Computed values

1. alpha-Al2O3 [R-3c], Ca on Al's site next to a vacancy of O, charge 0, spin 1/2, about C1 symmetry, nucleus: Al with 5 O at 1.80 to 1.97 Å, 2.91 Å from the atom with the most spin: DD-PBE0 on HSE06 geometries (remark: the isotropic part lacks core polarization) ²⁷Al isotropic hyperfine coupling constant 81.3 MHz, ²⁷Al anisotropic hyperfine constant b (A∥ = a + 2b) 10.5 MHz
2. wurtzite AlN [P6_3mc], silicon–zinc defect pair (Si_Al–Zn_Al), charge +1, spin 1/2, about C1 symmetry, nucleus: Al with 4 N at 1.87 to 1.91 Å, 1.91 Å from the atom with the most spin: PBEsol on HSE06 geometries (remark: the isotropic part lacks core polarization) ²⁷Al isotropic hyperfine coupling constant -15.1 MHz, ²⁷Al anisotropic hyperfine constant b (A∥ = a + 2b) 0.50 MHz
3. monoclinic HfO2 [P2_1/c], aluminum–copper defect pair (Al_Hf–Cu_i), charge +1, spin 1/2, about C1 symmetry, nucleus: Al with 5 O at 1.79 to 2.13 Å and 1 Cu at 2.49 Å, part of the defect, 2.49 Å from the atom with the most spin: PBEsol on HSE06 geometries (remark: the isotropic part lacks core polarization) ²⁷Al isotropic hyperfine coupling constant -6.21 MHz, ²⁷Al anisotropic hyperfine constant b (A∥ = a + 2b) 0.66 MHz
4. rutile GeO2, aluminum–aluminum defect pair (Al_Ge–Al_Ge), charge 0, spin 1, about Cs symmetry, nucleus: Al with 6 O at 1.85 to 2.02 Å, part of the defect, 2.02 Å from the atom with the most spin: PBEsol on HSE06 geometries (remark: not a gapped ground state in this method; the isotropic part lacks core polarization) ²⁷Al isotropic hyperfine coupling constant -6.31 MHz, ²⁷Al anisotropic hyperfine constant b (A∥ = a + 2b) 0.24 MHz